| Formula | System | Theory | Clamped-ion e33 [C/m²] | Ionic contribution to the piezoelectric coefficient e33 [C/m²] | Frozen-ion elastic constant C33 [GPa] |
|---|---|---|---|---|---|
| Sc-doped wurtzite GaN with Sc on 16.7% of cation sites, filling adjacent (0001) planes one after another | σ = 0, Ga40Sc8N48 supercell, monodomain | r2SCAN+rVV10 | -0.92 | 1.78 | 412 |